* clean NiO(100) surface, reaction NiCl2(py)* + pyridine(g) → NiCl2(py)2* (py = pyridine) at a top Ni atom (originally bonded to 5 O), simulation cell with a 1.38 nm² cross-section parallel to the surface: RPBE//r2SCAN+rVV10 (remark: not checked against measurements) reaction energy of the ligand's uptake 0.06 eV